r²SCAN + SOC predicts that K2LiScCl6 (P21/c) has a r2SCAN band gap with spin-orbit coupling of 4.39 eV.